Calculated properties

Q: What does SevenNet-l3i5 (machine-learned potential) give for α-cesium lead bromide (-2.4% uniaxial strain along [111])?
A: The E_strained − E_unstrained is 0.858 meV/atom and the uniaxial stress (tension positive) is -0.258 GPa.

Q: What does PBE+D3(BJ) give for γ-indium monoselenide (-2% uniaxial strain along [0001])?
A: The E_strained − E_unstrained is 1.198 meV/atom and the uniaxial stress (tension positive) is -0.673 GPa.